Calculated properties

MgPd₂Ag₂ [C2/m, monoclinic] by DFT-r2SCAN -> mean Mg Bader volume 5.7 Å³, mean Pd Bader volume 19.5 Å³, mean Ag Bader volume 18.0 Å³
MnHfO4 [P2/c] by r²SCAN+U -> mean Mn Bader volume 6.7 Å³, mean Hf Bader volume 9.8 Å³, mean O Bader volume 11.3 Å³